Calculated properties

Compound; Case; Theory; Remark; Initial-state O 1s core-level shift (CLS) from the mean O binding energy in the defect-free film [eV]; Defect-induced initial-state shift in the O 1s binding energy of the same atom [eV]
non-crystalline InGaZnO4 formed by cooling at 270 kelvin per picosecond; "O atom (bonded to 3 In and 1 Ga; 2.68 Å from the defect) at interstitial H (charge -1; as H on metal; nearest metals Ga at 1.6 Å, Ga at 2.3 Å, In at 2.5 Å, Ga at 3.0 Å and Ga at 3.2 Å)"; DFT (r2SCAN); "not checked against measurements; a learned potential made the glass; usually not the lowest form at this charge; without the cell's charged background, about 0.2 eV higher per unit of positive charge; with the core hole its sign may differ"; 0.19; -0.04
amorphous In-Ga-Zn oxide (In:Ga:Zn = 10:1:1); "O atom (bonded to 2 In and 1 Ga; 2.94 Å from the defect) at interstitial H (charge +1; as a hydroxyl; nearest metals Ga at 2.4 Å, In at 2.6 Å, In at 2.9 Å, In at 3.1 Å and In at 3.3 Å)"; DFT (r2SCAN); "not checked against measurements; a learned potential made the glass; includes a lasting rearrangement of the glass; without the cell's charged background, about 0.2 eV higher per unit of positive charge; with the core hole its sign may differ"; -0.51; -0.22
amorphous multicomponent oxide with In, Ga and Zn cations in a mole ratio of 3:1:2; "O atom (bonded to 2 In and 2 Zn; to 1 In and 2 Zn without the defect; 2.50 Å from the defect) at interstitial H (charge -1; as H on metal; nearest metals Zn at 1.7 Å, In at 2.0 Å, Ga at 2.9 Å, Zn at 2.9 Å and Zn at 3.2 Å)"; DFT (r2SCAN); "not checked against measurements; a learned potential made the glass; usually not the lowest form at this charge; without the cell's charged background, about 0.2 eV higher per unit of positive charge; with the core hole its sign may differ"; -0.29; -0.12
amorphous indium zinc oxide with an atomic In:Zn ratio of 1:1; "O atom (bonded to 2 In and 2 Zn; 3.37 Å from the defect) at an O vacancy (charge +2; the missing O was bonded to 2 In and 1 Zn; nearest metals In at 2.0 Å, In at 2.1 Å, Zn at 2.8 Å, Zn at 3.3 Å and Zn at 3.5 Å)"; DFT (r2SCAN); "not checked against measurements; a learned potential made the glass; without the cell's charged background, about 0.2 eV higher per unit of positive charge; with the core hole its sign may differ"; -0.25; -0.10